First-principles data

## Si(111), each top Si atom capped by one F, after adsorption of 10.4 F nm⁻², reaction F(g) → F(surface), surface area of 1.15 nm² per cell
r2SCAN+rVV10 results
remark: this method missed its lab check on metals; a rebuilt layer, which a real surface needn't reach
mean differential reaction energy over the range from zero to this coverage: -4.95 eV

## amorphous In-Ga oxide (In:Ga = 1:1), Ga atom (bonded to 5 O at 1.86 to 2.05 Å), defect-free, quenched sample 5
r2SCAN with semicore states results
remark: such values missed their lab check; a learned potential made the glass
⁷¹Ga NMR quadrupolar coupling parameter C_Q: -15.2 MHz